DFT results

- W-Rh-Zn compound W4Rh5Zn (space group P4/mmm), Ag_Rh (site 2 of 3), with 20% silver: r²SCAN density of states N(E) averaged over approximately EF ± 0.4 eV 0.557 states/eV per atom
- barium indium oxide Ba4In2O (space group P21/m): r2SCAN+SOC density of states N(E) averaged over approximately EF ± 0.4 eV 0.720 states/eV per atom
- Hf3Ta3NbC7 (space group I4mm): BEEF-vdW density of states N(E) averaged over approximately EF ± 0.4 eV 0.276 states/eV per atom
- platinum nickel phosphide Pt6Ni5P (space group Immm), Pd_Ni (site 3 of 3), with 10% palladium: PBEsol density of states N(E) averaged over approximately EF ± 0.4 eV 1.286 states/eV per atom, spin polarisation near the Fermi level -37.22 %, net magnetic moment of the simulation cell (spin only) 7.488 μ_B, maximum spin magnetic moment on a single atom 0.712 μ_B
- Ti3VMn4 (space group P4/mmm), neutral Mn-on-V antisite, 32-atom cell: HISS (remark: doubtful: the average over energy may be far from the value at the Fermi level itself, and can even change the other way) density of states N(E) averaged over approximately EF ± 0.4 eV 0.780 states/eV per atom
- B2 YZn (space group Pm-3m), Al substituting for Zn, 1 in 16: r²SCAN density of states N(E) averaged over approximately EF ± 0.4 eV 0.759 states/eV per atom
- CaAgCu4 (space group F-43m), Hf substituting for Ca, 1 in 4: HSEsol density of states N(E) averaged over approximately EF ± 0.4 eV 0.375 states/eV per atom
- Au4Cu3 (space group I4/mmm): LDA density of states N(E) averaged over approximately EF ± 0.4 eV 0.256 states/eV per atom